1. N5NbTa2V2 (space group P3m1), Ti_V (site 1 of 2), substituted fraction x = 1/8: DFT (PBEsol) energy of substitution -0.75 eV
2. AlB2-type B2Y, Lu_Y, substituted fraction x = 1/8: DFT (PBEsol) energy of substitution -0.26 eV
3. PtIn5 (space group Fmmm), Zn substituting for In (site 2 of 3), 1 in 20: HSE06 hybrid DFT energy of substitution 0.18 eV
4. Cr3Au5 (space group Cmmm), Ti substituting for Cr (next to 8 Au and 4 Cr), 1 in 12: r2SCAN meta-GGA (remark: not the ground state; doubtful) energy of substitution -1.13 eV
5. NP-LaPdSn, Zr_La, substituted fraction x = 1/8: r2SCAN+SOC (remark: doubtful: it includes the strain energy of another functional's geometry) energy of substitution 1.18 eV
6. Mg7ZnO8 (space group Cm), F substituting for O (site 3 of 8), 1 in 32: r2SCAN+D3(BJ) (remark: doubtful: it includes the strain energy of another functional's geometry) energy of substitution 1.19 eV
7. Al7As8Ga (space group Amm2), Hg_Al (site 4 of 4), substituted fraction x = 1/21: DFT (PBEsol) (remark: doubtful) energy of substitution 1.81 eV
8. HfPt2S2Se4 (space group P3m1), P substituting for S (next to 3 Hf), 1 in 8: rVV10 energy of substitution 2.06 eV
9. 3R β-CCuNS (space group R3m), Ni_Cu, substituted fraction x = 1/8: DFT-LDA (remark: doubtful: it includes the strain energy of another functional's geometry) energy of substitution 0.26 eV
10. Ge3In2Mg3N8 (space group P-4), Zn_Mg (site 1 of 2), substituted fraction x = 1/6: PET-OMat-S (machine-learned potential) energy of substitution 1.47 eV
11. SSe3TaW (space group Cm), Sb_Se (site 1 of 6), substituted fraction x = 1/12: SevenNet-l3i5 (machine-learned potential) (remark: doubtful: it includes the strain energy of another functional's geometry) energy of substitution 1.21 eV
12. CNSi2Ti4 (space group P-3m1), Ga_Si, substituted fraction x = 1/8: HSE06 hybrid DFT (remark: doubtful: it includes the strain energy of another functional's geometry) energy of substitution -0.03 eV
13. Ga3VZn3 (space group R-3m), Al_Zn, substituted fraction x = 1/12: r2SCAN meta-GGA energy of substitution 0.09 eV
14. As3GaIn2 (space group Pm), S_As (site 3 of 6), substituted fraction x = 1/12: MACE-MPA-0 (machine-learned potential) energy of substitution -0.27 eV
15. NiO3Ti (space group R3c), N_O, substituted fraction x = 1/24: r2SCAN meta-GGA (remark: not the ground state) energy of substitution 4.24 eV
16. 312 MAX phase C2Hf3Sn, Bi_Sn, substituted fraction x = 1/6: r2SCAN meta-GGA energy of substitution 0.77 eV